- F6MgSi (I4/m, tetragonal): r2SCAN0 calculated band gap 11.58 eV
- Nd6O8(O2) (C2/m): DFT (r2SCAN) (remark: 4f levels left out) calculated band gap 4.28 eV